Calculated properties

Si: silicon with 2 P added and 3 Si removed, in charge state +1, structure 2925be; PBEsol; energy from the start: -0.86 eV